Crystal & Space group & Functional & Result \\
\hline
SrCaZnSbAs & Cmc21 & r²SCAN+rVV10 & mean Bader charge (Sr) 1.43 e; mean Bader charge (Ca) 1.38 e; mean Bader charge (Zn) 0.24 e; mean Bader charge (Sb) -1.44 e; mean Bader charge (As) -1.61 e \\
Cs2NaSc3F12 & R-3m & r2SCAN meta-GGA & mean Bader charge (Cs) 0.95 e; mean Bader charge (Na) 0.91 e; mean Bader charge (Sc) 2.25 e; mean Bader charge (F) -0.80 e \\